| formula | space group | functional | average volume per atom [Å³/atom] |
|---|---|---|---|
| Rb₅NaSOTe | No. 99 | r2SCAN | 42.2 |